{"formula": "α-cristobalite SiO2(101) slab bearing 4.9 single silanols (≡Si-OH) per square nanometer of surface", "case": "band of the antisymmetric Sn-N stretch of N bonded to two C and Sn (mixed with the skeletal bend at N bonded to two C and Sn; 2 modes per cell) at the reacting site after the step O-SiMe3* + Sn(NMe2)4 → O-Sn(NMe2)3* + SiMe3(NMe2) (earlier: SiMe3(NMe2) binds at O-H and loses NMe2 as HNMe2), in-plane cell area of 1.6 nm²", "xc": "rev-vdW-DF2", "remark": "not checked against measurements; the product may have lower forms", "IR intensity per cell from the dynamic dipole normal to the surface [km/mol]": 5.1}
{"formula": "β-Si3N4(0001) with 6.0 NH2 and 6.0 NH per nm²", "case": "band of the rock of NH2 bonded to two Si (one mode per cell) at the reacting site before the step N-MoF5* + NH3 → N-MoF4(NH2)* + HF (earlier: MoF6 binds at N-H and loses F as HF; one surface proton had also moved), 1.5 nm² cell", "xc": "rev-vdW-DF2", "remark": "not checked against measurements", "IR intensity per cell from the dynamic dipole normal to the surface [km/mol]": 3.7}